First-principles data

Task: estimate the r2SCAN+rVV10 result for a surface N atom (bonded to 3 Si, and to Hf of the adsorbate; 1.4 Å below the adsorbate-free surface's top heavy atom) beside intact adsorbed HfI4 on amorphous Si3N4 slab terminated by NH2 (4.3 nm⁻²) and NH (4.3 nm⁻²) (adsorption density 0.86 nm⁻²) (remark: one small patch, and a learned potential made the glass; the surface is metastable, as it has a lower form; at best metastable, as a reacted form is lower).
Answer: shortest bond length N-Si 1.80 Å, longest bond length N-Si 1.86 Å and bond length N-Hf (to the adsorbate) 2.33 Å